First-principles data

formula; space group; method; remark; ΔH_mix relative to RuSi (Pm-3m) and RuZr (Pm-3m) [meV/atom]
trigonal Zr2Ru3Si; P-3m1; SCAN+rVV10; -; -1.142
trigonal ZrRu3Si2; P-3m1; HSE06; doubtful: it includes the strain energy of another functional's geometry; -63.20